compound; system; method; clamped-ion term e33^(0) [C/m2]; ion-relaxation contribution to e33 [C/m2]; frozen-ion elastic constant C33 [GPa]
polar orthorhombic (Pca21) HfO2 with Lu on 6.25% of the cation sites and compensating vacancies on 1.56% of the O sites; (001) film at 0% biaxial strain, one quasi-random Hf30Lu2O63 cell, single domain, axis 1 the long one and 3 along the polarization as counted from fluorite; r2SCAN+rVV10; 0.58; -1.86; 446
polar orthorhombic (Pca21) Hf0.5Zr0.5O2 with Be on 6.25% of the cation sites and compensating vacancies on 3.12% of the O sites; stress-free, one quasi-random Hf15Zr15Be2O62 cell, single domain, axis 1 the long one and 3 along the polarization as counted from fluorite; r2SCAN+rVV10; 0.49; -1.08; 447
AlN (wurtzite), Y content 8.33% of all cation sites, Y in alternate (0001) layers only; stress-free, Al44Y4N48 cell, single domain; r2SCAN+rVV10; -0.46; 2.06; 443
wurtzite-type AlN with zinc substituted on 16.7% and hafnium on 16.7% of the cation sites; (0001) film at +2% biaxial strain, one quasi-random Al32Zn8Hf8N48 cell, single domain; r2SCAN+rVV10; -0.46; 3.18; 388